Simulation summary

At the r2SCAN level, a cobalt-for-iridium substitution (site 2 of 2) in Ir₃Ti₅ (space group P4/mmm) (1 out of 12) shows a density of states within about 0.4 eV of the Fermi energy of 0.583 states/eV per atom, a degree of spin polarisation around EF of 7.98 %, a net spin magnetization integrated over the cell of 1.956 μ_B and a max. atomic spin moment ms of 1.695 μ_B.
According to r2SCAN, a neutral carbon vacancy (next to 2 Nb and 4 Ta) in Nb₂Ta₄HfC₇ (space group C2/m) (28-site supercell) has a density of states within about 0.4 eV of the Fermi energy of 0.322 states/eV per atom.
According to r2SCAN, Rh substituting for Au in B11 TiAu (space group P4/nmm) (1 in 16) has a density of states within about 0.4 eV of the Fermi energy of 0.584 states/eV per atom.
At the TM level, ScBaP₂O₈ (space group P3̄m1) shows a density of states within about 0.4 eV of the Fermi energy of 0.674 states/eV per atom.
At the HSE06 level, CoTiGe₂ (space group P4/nmm) shows a density of states within about 0.4 eV of the Fermi energy of 0.393 states/eV per atom.
At the r2SCAN level, Tl₃Lu₅ (space group P6₃/mcm) shows a density of states within about 0.4 eV of the Fermi energy of 0.848 states/eV per atom.
According to MS-B86bl, Ni₇Pt₄Fe₅ (space group Pmmm) has a density of states within about 0.4 eV of the Fermi energy of 0.686 states/eV per atom, a degree of spin polarisation around EF of -52.70 % and a max. atomic spin moment ms of 3.233 μ_B.
At the MS0 level, a titanium-for-tantalum substitution in NbTaCAs (space group P6₃mc) (1 out of 8) shows a density of states within about 0.4 eV of the Fermi energy of 0.312 states/eV per atom.
At the r2SCAN level, Ga₈Cu₃Pd₂ (space group Cmmm) shows a density of states within about 0.4 eV of the Fermi energy of 0.298 states/eV per atom.
At the optB88-vdW level, TiSb₃P (space group Pm) shows a density of states within about 0.4 eV of the Fermi energy of 0.627 states/eV per atom.
According to SG4, a tantalum-for-yttrium substitution (site 2 of 2) in InPd₁₂Y₃ (space group P4/mmm) (1 out of 6) has a density of states within about 0.4 eV of the Fermi energy of 0.569 states/eV per atom.
At the r2SCAN level, Cu₄Nb₅Si₄ (space group I4/m) shows a density of states within about 0.4 eV of the Fermi energy of 0.315 states/eV per atom.
According to PBEsol, neutral antisite tin on the tellurium sublattice (next to 1 Ag, 2 In and 3 Sn) in InSn₂AgTe₄ (space group P2/m) (32-site supercell) has a density of states within about 0.4 eV of the Fermi energy of 0.375 states/eV per atom.
According to HISS, Zr2GaC (space group R-3m) has a density of states within about 0.4 eV of the Fermi energy of 0.241 states/eV per atom.
According to HSE12, AlB2-type NbB₂ (space group P6/mmm) has a density of states within about 0.4 eV of the Fermi energy of 0.282 states/eV per atom.
At the TASK level, Sc6CoAg2 (space group Amm2) shows a density of states within about 0.4 eV of the Fermi energy of 1.120 states/eV per atom.